transition-state theory on HSE06-D3(BJ)//r²SCAN+rVV10 run on SiOCH, modeled as methylated amorphous SiO₂ with 2.8 Si-CH₃ and 1.4 OH per nm², B2H6 adsorbed, lateral cell area 1.45 nm², under 10 Pa of gas (remark: not checked against measurements; one patch of a glass that a learned potential made; the slab may have a lower form) finished: log10 of the equilibrium fractional coverage by the intact molecule, ignoring reactions (250 °C) = -6.7
transition-state theory on rev-vdW-DF2//r²SCAN+rVV10 run on Mo (110), bare, MoO2Br2 adsorbed on a full inhibitor layer of aniline (bound by aniline → C6H6N* + ½ H2; 2.6 per nm²), lateral cell area 1.54 nm², under 10 Pa of gas (remark: not checked against measurements; the adsorbed precursor has a lower state, perhaps behind a barrier; the inhibitors move aside, over an unknown barrier; with estimated vibrations) finished: log10 of the equilibrium fractional coverage by the intact molecule, ignoring reactions (400 °C) = -8.2
transition-state theory on HSE06-D3(BJ)//r²SCAN+rVV10 run on amorphous Si3N4 with 4.3 NH2 and 4.3 NH per nm², PCl3 adsorbed, 1.16 nm² cell, gas at 10 Pa (remark: not checked against measurements; one patch of a glass that a learned potential made; the adsorbed molecule has a nearly broken bond; the slab has a lower form) finished: log10 of the equilibrium fractional coverage by the intact molecule, ignoring reactions (250 °C) = -3.4
transition-state theory on r²SCAN+rVV10 run on W (110), bare, bis(tert-butylimido)bis(dimethylamido)molybdenum adsorbed on a full inhibitor layer of ethanol (bound by EtOH → C2H5O* + ½ H2; 6.7 per nm²), lateral cell area 1.48 nm², under 10 Pa of gas (remark: not checked against measurements; with estimated vibrations) finished: log10 of the equilibrium fractional coverage by the intact molecule, ignoring reactions (250 °C) = -8.9
transition-state theory on r²SCAN+rVV10 run on amine-functionalized monoclinic HfO₂(001) bearing 3.8 bridging NH₂ and 3.8 bridging OH groups per square nanometer, aniline adsorbed, lateral cell area 1.06 nm², under 10 Pa of gas (remark: not checked against measurements; the slab has a lower form) finished: log10 of the equilibrium fractional coverage by the intact molecule, ignoring reactions (250 °C) = -4.8
transition-state theory on optB88-vdW//r²SCAN+rVV10 run on Ru (0001), bare, MoCl5 adsorbed on a full inhibitor layer of aniline (bound by aniline → C6H6N* + ½ H2; 1.9 per nm²), lateral cell area 1.57 nm², under 10 Pa of gas (remark: not checked against measurements; the inhibitors move aside, over an unknown barrier; with estimated vibrations) finished: log10 of the equilibrium fractional coverage by the intact molecule, ignoring reactions (400 °C) = 0.0
transition-state theory on HSE06-D3(BJ)//r²SCAN+rVV10 run on amorphous Al₂O₃ surface with an OH density of 7.2 nm⁻², bis(tert-butylimido)bis(dimethylamido)molybdenum adsorbed on a full inhibitor layer of acetylacetone (enol) (bound by Hacac + OH* → C5H7O2* + H2O; 3.6 per nm²), less one molecule per cell,, lateral cell area 1.11 nm², under 10 Pa of gas (remark: not checked against measurements; crowded by its periodic images; one patch of a glass that a learned potential made; the slab has a lower form; with estimated vibrations) finished: log10 of the equilibrium fractional coverage by the intact molecule, ignoring reactions (250 °C) = -6.1
transition-state theory on optB88-vdW//r²SCAN+rVV10 run on bare (100) face of TiN, tetrakis(dimethylamido)hafnium adsorbed on a full inhibitor layer of aniline (bound by aniline → C6H6N* + ½ H2; 4.5 per nm²), lateral cell area 1.78 nm², under 10 Pa of gas (remark: not checked against measurements; its electronic state is in doubt; with estimated vibrations) finished: log10 of the equilibrium fractional coverage by the intact molecule, ignoring reactions (250 °C) = -7.8
transition-state theory on r²SCAN+rVV10 run on Cu2O(100) with 5.6 bridging OH per nm² (a model of copper's native oxide), bis(dimethylamino)dimethylsilane adsorbed, 1.43 nm² cell, gas at 10 Pa (remark: not checked against measurements) finished: log10 of the equilibrium fractional coverage by the intact molecule, ignoring reactions (250 °C) = -5.7
transition-state theory on r²SCAN+rVV10 run on Cu (111), bare, HfCl4 adsorbed on a full inhibitor layer of 2,2,6,6-tetramethyl-3,5-heptanedione (enol) (bound by Hthd → C11H19O2* + ½ H2; 1.3 per nm²), less one molecule per cell,, lateral cell area 1.48 nm², under 10 Pa of gas (remark: not checked against measurements; with estimated vibrations) finished: log10 of the equilibrium fractional coverage by the intact molecule, ignoring reactions (250 °C) = 0.0
transition-state theory on ωB97M-V//r²SCAN+rVV10 run on amorphous TiO₂ surface with an OH density of 4.1 nm⁻², HfCl4 adsorbed on a full inhibitor layer of ethanol (bound by EtOH + OH* → C2H5O* + H2O; 4.1 per nm²), lateral cell area 1.46 nm², under 10 Pa of gas (remark: not checked against measurements; one patch of a glass that a learned potential made; with estimated vibrations) finished: log10 of the equilibrium fractional coverage by the intact molecule, ignoring reactions (250 °C) = 0.0
transition-state theory on HSE06-D3(BJ)//r²SCAN+rVV10 run on amorphous Si₂N₂O with surface coverages of 1.7 nm⁻² for NH₂, 3.4 nm⁻² for OH and 3.4 nm⁻² for NH, Mo(CO)6 adsorbed, lateral cell area 1.18 nm², under 10 Pa of gas (remark: not checked against measurements; one patch of a glass that a learned potential made; the slab has a lower form) finished: log10 of the equilibrium fractional coverage by the intact molecule, ignoring reactions (250 °C) = -7.1